Calculated properties

fluorinated monoclinic HfO2(-111) surface (18.3 F/nm²), surface Hf atom (bonded to 4 F and 4 O; 2.2 Å below the adsorbate-free surface's top heavy atom; one of 2 alike) beside intact adsorbed pyridine, coverage 0.76 × 10¹⁴ cm⁻² by HSE06 ΔSCF on r2SCAN+rVV10 geometries (remark: its lab check passed, but had no case like this; the surface is metastable, as it has a lower form; its calibration, in a metal, may not carry over; a bond of the surface opens; less sure for a transition metal in a compound) => core-level Hf 4f7/2 binding energy (from the vacuum level of the adsorbate-free surface, calibrated to one measured line) 24.83 eV